DFT results

bismuth iron gallium oxide (Bi₂FeGaO₆) (space group R3, #146) | r²SCAN+U, Reuss's bound at 300 K | bulk modulus at 300 K (Reuss average, r2SCAN+U): 99.7 GPa
CuIn2PS2 (space group I-4m2), temperature: 300 | hybrid DFT (HSE06) | κph at 300 K along the most thermally conductive direction, from the BTE at the HSE06 level: 8.94 W m-1 K-1 | directionally averaged lattice thermal conductivity κL of the isotopically pure crystal at 300 K from the HSE06 phonon BTE: 8.42 W m-1 K-1 | proportion of heat-carrying phonon scattering due to 4-phonon interactions at 300 K (Peierls-Boltzmann equation, HSE06 hybrid functional): 20.3 % | MFP below which phonons contribute 50% of κ_lat at 300 K (HSE06, BTE): 228.6 nm | a-axis lattice thermal conductivity at 300 K (BTE, HSE06): 8.94 W m-1 K-1 | lattice thermal conductivity along the b axis at 300 K from the Boltzmann transport equation with HSE06: 8.94 W m-1 K-1